Relaxed structures from a DFT study of these cases:
- an O vacancy with added 2 H near the interface of amorphous HfO2 on monolayer MoS2
- an O vacancy near the interface of amorphous HfO2 on monolayer MoS2

They can include metastable forms and reference structures, such as a clean host or a free molecule. Learned potentials proposed many of the starting structures, and made any amorphous part.

A periodic cell (H10Hf46Mo16O95S32, charge +2), relaxed in r2SCAN+rVV10:
199
Lattice="12.6898 0 0 0 10.9897 0 0 0 19.6023" pbc="T T T"
S 7.727 1.353 1.489
S 10.957 1.356 1.51
S 6.141 4.095 1.529
S 9.35 4.078 1.494
S 12.55 4.081 1.516
S 1.438 6.84 1.522
S 7.729 6.839 1.489
S 10.946 6.824 1.46
S 3.021 9.611 1.538
S 6.151 9.604 1.543
S 9.352 9.61 1.481
S 12.561 9.607 1.477
S 1.436 1.354 1.551
S 4.566 1.36 1.557
S 2.999 4.092 1.583
S 4.557 6.859 1.571
Mo 9.333 0.441 3.029
Mo 9.336 5.928 3.023
Mo 7.756 8.671 3.044
Mo 10.958 8.671 3.001
Mo 2.999 0.434 3.122
Mo 6.168 0.439 3.093
Mo 12.53 0.423 3.078
Mo 1.414 3.176 3.125
Mo 4.587 3.183 3.126
Mo 7.755 3.184 3.052
Mo 10.938 3.191 3.066
Mo 2.997 5.93 3.12
Mo 6.17 5.931 3.084
Mo 12.525 5.924 3.053
Mo 1.426 8.674 3.067
Mo 4.588 8.684 3.113
S 9.371 9.569 4.54
S 10.895 1.34 4.59
S 7.769 1.361 4.616
S 6.201 4.104 4.645
S 9.341 4.114 4.604
S 12.501 4.118 4.64
S 1.396 6.848 4.643
S 10.91 6.845 4.557
S 7.777 6.851 4.605
S 12.52 9.566 4.585
S 1.394 1.333 4.675
S 4.593 1.345 4.677
S 3.002 4.106 4.696
S 4.601 6.845 4.666
S 2.99 9.577 4.662
S 6.202 9.59 4.651
H 11.331 7.75 6.644
H 8.743 9.928 6.683
H 8.872 3.427 7.08
O 12.1 7.725 7.23
O 11.773 10.663 7.16
O 11.783 2.501 7.264
O 8.973 10.626 7.305
Hf 10.482 1.086 7.369
H 2.68 2.444 7.447
H 6.134 5.465 7.397
O 6.636 6.291 7.518
O 3.391 6.508 7.697
O 8.787 2.842 7.855
O 5.215 3.919 7.87
O 4.21 9.882 7.856
O 1.839 9.983 7.968
O 1.274 4.628 8.059
O 5.096 1.166 8.252
Hf 3.412 4.615 8.326
Hf 3.018 0.687 8.394
Hf 12.678 6.138 8.402
Hf 12.631 9.468 8.426
O 11.226 4.821 8.496
O 7.467 8.927 8.519
Hf 6.58 2.646 8.606
Hf 3.201 8.259 8.6
Hf 0.111 3.063 8.832
Hf 5.927 10.25 8.801
O 1.194 7.706 8.998
O 7.445 0.69 9.205
Hf 7.132 6.97 9.248
O 10.387 0.665 9.318
O 1.017 1.319 9.262
O 9.117 6.366 9.366
O 10.679 8.808 9.413
Hf 9.046 9.983 9.382
O 5.179 7.995 9.502
O 7.416 4.447 9.568
Hf 9.536 4.346 9.656
O 3.355 2.908 9.845
H 4.273 2.631 10.076
O 3.538 5.447 10.197
O 3.114 0.176 10.302
O 11.239 3.068 10.327
O 12.227 6.498 10.357
O 0.401 9.794 10.393
O 5.942 2.543 10.493
O 0.903 3.86 10.581
O 2.981 8.289 10.716
O 5.745 10.566 10.733
O 8.429 8.487 10.844
O 8.633 2.695 10.897
Hf 10.178 7.31 10.923
O 6.402 6.227 11.087
Hf 1.169 0.587 11.214
Hf 10.296 1.51 11.234
Hf 0.837 7.974 11.199
Hf 4.504 6.932 11.275
O 8.858 10.922 11.258
Hf 7.077 1.043 11.387
O 10.275 5.254 11.355
Hf 2.744 4.005 11.601
Hf 6.758 4.181 11.59
Hf 12.241 4.758 11.821
Hf 4.007 10.192 11.867
O 1.462 5.66 12.046
O 11.614 8.205 12.087
O 12.029 0.801 12.151
O 1.931 2.164 12.307
O 4.848 4.253 12.328
O 5.168 8.589 12.44
O 2.055 10.295 12.501
Hf 8.247 9.286 12.755
O 4.581 0.651 12.981
O 6.894 2.433 12.969
O 8.164 4.703 13
O 9.284 7.381 12.975
O 1.462 7.966 13.065
O 7.126 10.878 13.138
O 9.793 1.723 13.21
O 3.727 6.575 13.162
O 12.337 3.559 13.402
O 9.948 9.845 13.481
O 2.713 4.114 13.713
O 12.153 6.14 13.662
Hf 11.151 0.41 14.125
Hf 1.771 6.158 14.066
Hf 11.036 7.979 14.066
Hf 1.349 2.576 14.246
O 6.007 5.98 14.209
Hf 8.542 3.041 14.256
Hf 5.021 7.784 14.327
Hf 5.898 0.909 14.434
Hf 8.048 6.303 14.392
O 7.184 8.332 14.362
Hf 1.582 9.508 14.423
Hf 4.615 4.516 14.47
O 12.231 9.65 14.5
O 1.756 0.552 14.753
O 3.53 9.098 14.847
O 4.76 2.518 15.11
O 9.996 6.198 15.143
Hf 11.554 4.801 15.245
O 12.445 1.744 15.367
O 10.194 3.27 15.437
O 0.921 4.604 15.387
O 1.267 7.595 15.416
O 7.519 1.815 15.492
O 7.815 4.544 15.488
O 3.42 5.887 15.507
O 5.693 10.317 15.622
O 10.17 0.558 15.795
O 9.953 8.728 15.85
O 2.257 2.623 16.166
O 5.242 7.834 16.362
O 11.967 6.534 16.494
O 7.845 6.951 16.454
O 5.277 4.516 16.589
Hf 7.066 8.915 16.591
O 1.622 9.689 16.695
Hf 1.28 0.725 16.791
Hf 3.886 9.528 16.861
Hf 11.219 2.088 17.059
Hf 4.236 2.485 17.102
Hf 10.143 7.135 17.119
O 8.072 10.558 17.098
O 11.806 4.079 17.202
O 3.344 0.547 17.328
Hf 7.199 5.086 17.314
Hf 0.792 7.754 17.308
Hf 10.238 10.203 17.349
O 12.051 0.134 17.427
Hf 1.21 4.013 17.352
Hf 7.746 1.574 17.474
Hf 3.796 6.015 17.48
O 3.061 7.935 17.822
O 5.808 1.579 17.895
O 1.615 5.952 17.895
O 11.564 8.494 17.954
O 0.53 2.224 18.052
O 7.835 3.452 18.113
O 3.252 4.027 18.069
O 5.647 9.499 18.128
O 9.728 1.272 18.19
O 9.147 5.68 18.225
O 8.889 8.541 18.213
O 5.685 6.106 18.503
H 5.825 10.382 18.491
H 9.527 4.899 18.648
H 5.861 6.877 19.055
H 8.76 8.405 19.158

A periodic cell (H10Hf46Mo16O95S32, charge +2), relaxed in r2SCAN+rVV10:
199
Lattice="12.6898 0 0 0 10.9897 0 0 0 19.6023" pbc="T T T"
S 7.781 1.411 1.508
S 10.996 1.416 1.538
S 9.403 4.136 1.516
S 12.587 4.142 1.533
S 6.198 4.153 1.533
S 1.478 6.901 1.531
S 7.784 6.901 1.501
S 10.99 6.886 1.482
S 3.062 9.669 1.54
S 6.203 9.668 1.549
S 9.4 9.677 1.502
S 12.598 9.666 1.496
S 1.47 1.413 1.557
S 4.616 1.419 1.555
S 3.045 4.156 1.583
S 4.604 6.926 1.575
Mo 9.385 5.988 3.043
Mo 11 8.73 3.026
Mo 3.045 0.495 3.118
Mo 6.214 0.501 3.101
Mo 9.38 0.503 3.062
Mo 12.569 0.481 3.097
Mo 1.46 3.239 3.128
Mo 4.636 3.244 3.121
Mo 7.802 3.244 3.067
Mo 10.985 3.248 3.093
Mo 3.045 5.993 3.123
Mo 6.218 5.993 3.084
Mo 12.571 5.986 3.071
Mo 1.471 8.734 3.078
Mo 4.635 8.749 3.115
Mo 7.802 8.734 3.058
S 7.805 1.422 4.636
S 10.945 1.4 4.637
S 6.242 4.168 4.646
S 9.384 4.174 4.625
S 7.817 6.911 4.617
S 10.958 6.907 4.583
S 9.409 9.625 4.565
S 12.566 9.618 4.609
S 1.444 1.391 4.668
S 4.636 1.409 4.676
S 3.06 4.163 4.694
S 12.554 4.18 4.655
S 1.449 6.91 4.653
S 4.652 6.91 4.662
S 3.038 9.644 4.664
S 6.243 9.652 4.659
H 8.944 10.08 6.665
H 11.325 7.344 6.887
H 9.01 3.403 7.128
O 11.873 10.637 7.291
O 9.108 10.749 7.342
H 2.343 2.037 7.36
O 12.048 2.525 7.374
H 6.315 5.421 7.378
O 12.146 7.446 7.389
Hf 10.663 1.15 7.506
O 3.592 6.677 7.534
O 6.625 6.319 7.57
O 1.611 4.643 7.685
O 5.262 3.856 7.774
O 4.242 9.782 7.845
O 8.936 2.818 7.904
O 1.852 9.737 7.984
Hf 3.603 4.854 8.195
O 5.016 1.119 8.292
Hf 3.008 0.418 8.357
O 11.107 4.896 8.434
Hf 12.586 9.247 8.431
Hf 0.881 2.857 8.48
O 7.495 8.99 8.481
Hf 6.587 2.61 8.636
Hf 0.115 5.833 8.592
Hf 3.227 8.202 8.685
Hf 5.921 10.233 8.846
O 1.281 7.49 9.096
O 7.423 0.695 9.194
O 1.084 1.079 9.277
Hf 7.163 7.061 9.265
O 10.416 0.709 9.413
O 9.082 6.379 9.403
O 10.661 8.825 9.4
Hf 9.054 10.042 9.394
O 7.424 4.37 9.534
O 3.138 3.051 9.598
Hf 9.569 4.362 9.632
O 5.227 8.05 9.584
H 3.97 2.542 9.676
O 0.765 4.18 10.062
O 3.568 5.559 10.092
O 3.148 0.099 10.296
O 12.157 6.498 10.437
O 0.411 9.681 10.366
O 5.876 2.54 10.488
O 11.151 3.167 10.572
O 3.018 8.251 10.823
O 8.402 8.515 10.828
O 5.763 10.564 10.78
Hf 10.159 7.325 10.945
O 8.538 2.655 10.964
O 6.468 6.22 11.069
Hf 1.116 0.475 11.231
Hf 0.833 7.896 11.22
Hf 10.275 1.552 11.307
Hf 4.566 6.888 11.349
O 8.816 10.93 11.279
Hf 7.056 1.075 11.424
O 10.208 5.304 11.396
Hf 2.761 4.058 11.504
Hf 6.769 4.173 11.547
Hf 12.14 4.67 11.7
Hf 4.021 10.128 11.873
O 1.439 5.546 11.997
O 1.758 2.293 12.08
O 11.59 8.235 12.111
O 12.01 0.741 12.186
O 4.779 4.388 12.196
O 5.239 8.562 12.462
O 2.051 10.258 12.505
Hf 8.204 9.296 12.755
O 4.516 0.597 13.027
O 6.79 2.465 12.996
O 8.13 4.691 13.009
O 9.236 7.391 12.975
O 1.434 7.92 13.08
O 3.694 6.594 13.202
O 7.112 10.907 13.177
O 9.762 1.702 13.272
O 12.276 3.566 13.375
O 9.905 9.835 13.501
O 2.723 4.051 13.642
O 12.135 6.144 13.655
Hf 1.731 6.112 14.05
Hf 11.005 7.955 14.067
Hf 11.121 0.366 14.154
Hf 1.287 2.588 14.173
O 5.973 5.978 14.183
Hf 8.493 3.035 14.272
Hf 8.018 6.296 14.391
Hf 5.016 7.797 14.356
O 7.165 8.331 14.396
Hf 1.557 9.475 14.422
Hf 5.851 0.89 14.455
Hf 4.589 4.511 14.463
O 12.204 9.607 14.538
O 1.678 0.555 14.678
O 3.516 9.109 14.837
O 4.735 2.522 15.101
O 9.959 6.189 15.135
Hf 11.517 4.791 15.205
O 0.89 4.566 15.331
O 12.404 1.765 15.351
O 1.31 7.556 15.419
O 7.481 1.8 15.507
O 10.142 3.278 15.451
O 7.769 4.539 15.493
O 3.357 5.794 15.51
O 5.67 10.283 15.64
O 10.134 0.551 15.817
O 9.903 8.725 15.875
O 2.224 2.612 16.108
O 11.946 6.554 16.439
O 5.204 7.8 16.38
O 7.814 6.937 16.468
O 5.249 4.517 16.578
Hf 7.051 8.901 16.616
Hf 1.244 0.732 16.739
O 1.599 9.689 16.662
Hf 3.857 9.52 16.863
Hf 11.186 2.093 17.052
Hf 4.2 2.477 17.084
Hf 10.125 7.128 17.117
O 8.043 10.544 17.139
O 11.789 4.09 17.173
O 3.31 0.544 17.29
Hf 1.186 3.999 17.311
Hf 7.171 5.077 17.325
Hf 0.773 7.742 17.292
O 12.033 0.131 17.407
Hf 10.217 10.196 17.372
Hf 7.719 1.566 17.485
Hf 3.764 5.998 17.472
O 3.023 7.924 17.815
O 5.772 1.578 17.881
O 1.58 5.935 17.876
O 0.51 2.222 18.022
O 11.549 8.479 17.955
O 7.81 3.443 18.124
O 3.215 4.006 18.054
O 5.611 9.473 18.141
O 9.711 1.271 18.201
O 9.127 5.67 18.225
O 8.876 8.524 18.24
O 5.643 6.071 18.513
H 5.797 10.346 18.52
H 9.506 4.893 18.655
H 5.808 6.829 19.086
H 8.741 8.343 19.177

A periodic cell (H10Hf46Mo16O95S32), relaxed in r2SCAN+rVV10:
199
Lattice="12.6898 0 0 0 10.9897 0 0 0 19.6023" pbc="T T T"
S 7.683 1.422 1.385
S 6.161 4.135 1.544
S 9.367 4.1 1.531
S 10.954 6.842 1.479
S 1.439 6.869 1.538
S 7.762 6.899 1.499
S 12.588 9.632 1.509
S 3.037 9.655 1.546
S 9.403 9.697 1.538
S 10.926 1.339 1.606
S 1.435 1.397 1.56
S 4.578 1.409 1.571
S 2.997 4.136 1.592
S 12.533 4.097 1.55
S 4.574 6.922 1.574
S 6.186 9.674 1.556
Mo 11.028 8.665 3.036
Mo 12.592 0.424 3.114
Mo 2.997 0.483 3.126
Mo 6.228 0.54 3.106
Mo 9.135 0.591 3.08
Mo 1.418 3.214 3.146
Mo 4.59 3.236 3.129
Mo 7.748 3.165 3.075
Mo 10.941 3.209 3.116
Mo 12.525 5.949 3.081
Mo 3.014 5.973 3.124
Mo 6.193 5.991 3.081
Mo 9.342 5.97 3.052
Mo 1.454 8.704 3.086
Mo 4.606 8.749 3.115
Mo 7.784 8.726 3.059
S 9.402 9.648 4.539
S 10.874 1.329 4.645
S 9.334 4.142 4.64
S 6.207 4.159 4.641
S 7.787 6.91 4.618
S 10.92 6.867 4.605
S 12.562 9.578 4.622
S 1.418 1.375 4.699
S 4.6 1.399 4.677
S 12.507 4.146 4.669
S 3.025 4.154 4.705
S 1.42 6.877 4.656
S 4.628 6.904 4.651
S 3.02 9.626 4.669
S 6.224 9.653 4.66
S 7.697 1.459 4.782
H 8.978 10.075 6.602
H 11.461 7.357 6.723
H 8.98 3.391 7.091
H 6.328 5.441 7.302
O 9.141 10.692 7.335
O 11.913 10.671 7.314
Hf 10.658 1.153 7.415
H 2.355 2.059 7.376
O 12.027 2.545 7.419
O 12.185 7.461 7.367
O 3.596 6.68 7.538
O 6.602 6.324 7.585
O 1.609 4.647 7.697
O 5.266 3.853 7.782
O 4.253 9.783 7.849
O 8.929 2.851 7.904
O 1.869 9.736 7.997
Hf 3.609 4.854 8.175
Hf 3.022 0.426 8.341
O 5.025 1.123 8.291
O 11.122 4.907 8.435
Hf 12.602 9.255 8.416
Hf 0.882 2.859 8.482
O 7.497 8.984 8.487
Hf 6.605 2.614 8.605
Hf 0.121 5.853 8.558
Hf 3.24 8.203 8.686
Hf 5.938 10.243 8.825
O 1.298 7.486 9.105
O 7.435 0.697 9.174
O 1.107 1.081 9.275
Hf 7.168 7.06 9.26
O 10.39 0.734 9.365
O 9.089 6.379 9.39
O 10.681 8.826 9.399
Hf 9.074 10.044 9.362
O 7.427 4.38 9.532
O 3.162 3.057 9.603
Hf 9.573 4.36 9.606
O 5.232 8.041 9.589
H 4 2.557 9.682
O 0.793 4.165 10.084
O 3.572 5.565 10.081
O 3.166 0.1 10.286
O 12.163 6.497 10.418
O 0.428 9.679 10.363
O 5.896 2.538 10.473
O 11.159 3.174 10.557
O 3.03 8.252 10.828
O 8.416 8.511 10.822
O 5.78 10.563 10.766
O 8.548 2.656 10.944
Hf 10.168 7.326 10.93
O 6.484 6.223 11.075
Hf 1.135 0.472 11.22
Hf 0.842 7.889 11.212
Hf 10.284 1.548 11.264
Hf 4.577 6.879 11.345
O 8.823 10.928 11.261
Hf 7.071 1.075 11.408
O 10.213 5.307 11.385
Hf 2.752 4.068 11.485
Hf 6.779 4.171 11.536
Hf 12.143 4.676 11.681
Hf 4.038 10.126 11.857
O 1.442 5.572 11.988
O 1.777 2.289 12.078
O 11.601 8.229 12.1
O 12.018 0.747 12.154
O 4.786 4.399 12.178
O 5.256 8.563 12.45
O 2.073 10.265 12.5
Hf 8.212 9.296 12.741
O 4.538 0.582 13.025
O 6.803 2.46 12.988
O 8.138 4.686 13.004
O 9.246 7.392 12.969
O 1.446 7.931 13.074
O 9.768 1.708 13.242
O 3.706 6.602 13.202
O 7.128 10.911 13.171
O 12.293 3.579 13.357
O 9.914 9.837 13.48
O 2.723 4.069 13.625
O 12.145 6.157 13.659
Hf 1.735 6.124 14.046
Hf 11.127 0.38 14.127
Hf 11.01 7.964 14.063
Hf 1.296 2.597 14.16
O 5.984 5.986 14.169
Hf 8.497 3.026 14.277
Hf 8.031 6.297 14.384
Hf 5.034 7.81 14.35
O 7.18 8.331 14.387
Hf 1.567 9.483 14.415
Hf 5.871 0.891 14.457
Hf 4.592 4.528 14.451
O 12.215 9.62 14.508
O 1.689 0.563 14.663
O 3.523 9.108 14.834
O 4.74 2.529 15.071
O 9.97 6.197 15.132
Hf 11.524 4.802 15.203
O 12.41 1.773 15.323
O 0.896 4.577 15.324
O 10.157 3.282 15.427
O 1.297 7.566 15.413
O 7.491 1.801 15.526
O 7.779 4.546 15.482
O 3.356 5.802 15.505
O 5.676 10.275 15.633
O 10.149 0.549 15.787
O 9.928 8.722 15.857
O 2.226 2.624 16.089
O 5.212 7.795 16.368
O 5.256 4.528 16.544
O 11.954 6.545 16.458
O 7.832 6.941 16.461
Hf 7.059 8.894 16.635
O 1.607 9.697 16.648
Hf 1.253 0.741 16.723
Hf 3.869 9.531 16.859
Hf 11.193 2.094 17.037
Hf 4.201 2.497 17.06
Hf 10.138 7.138 17.13
O 8.053 10.546 17.097
O 11.796 4.087 17.157
O 3.317 0.552 17.259
Hf 1.192 4.008 17.306
Hf 7.189 5.081 17.324
Hf 0.782 7.75 17.297
O 12.045 0.136 17.373
Hf 10.226 10.207 17.358
Hf 7.706 1.553 17.533
Hf 3.774 6.009 17.471
O 3.023 7.933 17.79
O 5.754 1.603 17.852
O 1.591 5.942 17.862
O 11.562 8.497 17.936
O 0.517 2.224 17.995
O 3.22 4.019 18.03
O 7.837 3.441 18.083
O 5.617 9.432 18.136
O 9.726 1.259 18.167
O 9.134 5.67 18.208
O 8.893 8.544 18.231
O 5.651 6.04 18.494
H 9.494 4.954 18.749
H 5.808 10.2 18.693
H 8.808 8.495 19.194
H 5.789 6.624 19.252

A periodic cell (H10Hf46Mo16O95S32), relaxed in r2SCAN+rVV10:
199
Lattice="12.6898 0 0 0 10.9897 0 0 0 19.6023" pbc="T T T"
S 7.612 1.305 1.397
S 9.28 3.993 1.545
S 10.87 6.739 1.499
S 7.678 6.792 1.516
S 12.495 9.52 1.533
S 10.84 1.229 1.626
S 1.346 1.276 1.58
S 4.496 1.283 1.586
S 2.907 4.014 1.599
S 6.077 4.02 1.552
S 12.448 3.987 1.565
S 1.352 6.754 1.552
S 4.486 6.798 1.583
S 2.95 9.535 1.562
S 6.099 9.553 1.576
S 9.309 9.583 1.571
Mo 12.497 0.313 3.134
Mo 2.912 0.359 3.144
Mo 6.153 0.422 3.123
Mo 9.055 0.483 3.106
Mo 7.665 3.045 3.088
Mo 4.504 3.118 3.136
Mo 10.856 3.103 3.131
Mo 12.439 5.839 3.097
Mo 2.926 5.853 3.134
Mo 6.107 5.875 3.091
Mo 9.258 5.864 3.067
Mo 1.369 8.587 3.102
Mo 4.516 8.626 3.131
Mo 7.69 8.612 3.086
Mo 10.935 8.554 3.063
Mo 1.331 3.099 3.16
S 6.12 4.04 4.649
S 7.698 6.792 4.633
S 10.835 6.751 4.629
S 9.305 9.537 4.569
S 12.475 9.46 4.637
S 10.789 1.239 4.678
S 1.334 1.258 4.716
S 4.518 1.283 4.688
S 2.94 4.034 4.711
S 9.245 4.035 4.653
S 12.424 4.038 4.681
S 1.337 6.76 4.671
S 4.539 6.778 4.666
S 2.934 9.502 4.687
S 6.131 9.537 4.681
S 7.618 1.347 4.808
H 9.148 10.08 6.588
H 0.079 0.186 6.752
H 11.324 7.474 6.818
H 8.988 3.505 7.085
H 2.307 2.064 7.328
O 9.34 10.668 7.342
O 12.027 10.818 7.264
O 12.081 2.52 7.416
H 6.261 5.5 7.362
O 12.111 7.554 7.38
Hf 10.531 1.386 7.462
O 1.544 4.727 7.637
O 6.636 6.366 7.586
O 3.561 6.697 7.643
O 5.265 3.931 7.792
O 8.973 2.904 7.858
O 4.25 9.893 7.869
O 1.858 9.888 8.004
O 5.084 1.18 8.288
Hf 3.558 4.811 8.252
Hf 3.081 0.585 8.42
O 11.049 4.972 8.377
Hf 0.07 5.888 8.538
O 7.54 9.036 8.484
Hf 12.648 9.278 8.485
Hf 6.547 2.658 8.635
Hf 0.932 2.945 8.551
Hf 3.228 8.3 8.653
Hf 5.965 10.278 8.83
O 1.248 7.599 9.044
O 7.485 0.736 9.154
O 1.087 1.135 9.323
Hf 7.188 7.104 9.26
O 10.426 0.811 9.357
O 9.112 6.469 9.419
O 10.729 8.93 9.418
Hf 9.093 10.105 9.375
O 2.95 3.173 9.512
O 7.465 4.432 9.54
Hf 9.589 4.446 9.645
O 5.264 8.139 9.571
O 0.624 4.34 9.99
O 3.66 5.565 10.146
O 3.185 0.185 10.345
O 12.164 6.589 10.417
O 0.456 9.715 10.4
O 5.945 2.58 10.512
O 11.152 3.243 10.587
O 3.029 8.295 10.771
O 8.448 8.586 10.841
O 5.811 10.626 10.768
O 8.576 2.707 10.972
Hf 10.2 7.4 10.958
O 6.485 6.267 11.072
Hf 1.17 0.526 11.244
Hf 0.869 7.922 11.221
O 8.87 0.002 11.274
Hf 10.317 1.607 11.294
Hf 4.597 6.99 11.306
Hf 7.113 1.125 11.426
Hf 2.9 4.037 11.434
O 10.237 5.386 11.4
Hf 6.826 4.212 11.556
Hf 12.176 4.747 11.704
Hf 4.081 10.22 11.9
O 1.504 5.531 11.971
O 1.792 2.333 12.078
O 11.641 8.29 12.129
O 12.044 0.786 12.169
O 4.855 4.32 12.241
O 5.262 8.628 12.47
O 2.114 10.288 12.515
Hf 8.254 9.342 12.764
O 4.582 0.674 13.047
O 6.868 2.49 13.021
O 8.19 4.724 13.019
O 9.284 7.44 12.983
O 3.754 6.617 13.148
O 1.502 7.943 13.064
O 7.156 10.943 13.18
O 9.815 1.751 13.268
O 12.32 3.611 13.369
O 9.956 9.88 13.5
O 2.779 4.081 13.649
O 12.184 6.182 13.629
Hf 1.802 6.13 14.018
Hf 11.179 0.414 14.14
Hf 11.054 7.993 14.084
Hf 1.335 2.643 14.159
O 6.027 6 14.167
Hf 8.542 3.067 14.3
Hf 5.051 7.804 14.348
Hf 8.065 6.333 14.394
O 7.2 8.362 14.388
Hf 1.611 9.505 14.416
Hf 5.931 0.936 14.485
Hf 4.643 4.525 14.45
O 12.258 9.646 14.53
O 1.717 0.596 14.663
O 3.574 9.151 14.83
O 4.79 2.55 15.111
O 10.005 6.219 15.13
Hf 11.571 4.834 15.194
O 12.451 1.814 15.34
O 0.946 4.618 15.322
O 1.363 7.586 15.396
O 10.201 3.321 15.451
O 7.814 4.581 15.498
O 3.44 5.875 15.474
O 7.54 1.84 15.557
O 5.72 10.332 15.661
O 10.191 0.585 15.796
O 9.95 8.753 15.86
O 2.267 2.655 16.1
O 11.99 6.613 16.404
O 5.255 7.837 16.364
O 7.871 6.976 16.468
O 5.296 4.56 16.564
Hf 7.098 8.931 16.633
O 1.647 9.729 16.639
Hf 1.288 0.776 16.723
Hf 3.914 9.571 16.856
Hf 11.233 2.139 17.046
Hf 4.238 2.526 17.088
Hf 10.174 7.168 17.129
O 8.093 10.583 17.113
O 11.842 4.142 17.159
O 3.349 0.584 17.273
Hf 1.234 4.043 17.306
Hf 7.222 5.116 17.337
Hf 0.827 7.788 17.271
O 12.084 0.171 17.383
Hf 10.264 10.241 17.356
Hf 3.819 6.051 17.46
Hf 7.742 1.587 17.565
O 1.629 5.984 17.839
O 3.068 7.972 17.786
O 5.786 1.632 17.887
O 11.601 8.521 17.931
O 0.55 2.264 18.001
O 3.257 4.066 18.036
O 7.859 3.477 18.11
O 5.66 9.467 18.141
O 9.766 1.301 18.178
O 9.177 5.697 18.21
O 8.937 8.573 18.233
O 5.689 6.098 18.497
H 9.536 4.976 18.743
H 5.848 10.255 18.671
H 5.842 6.711 19.228
H 8.862 8.552 19.2
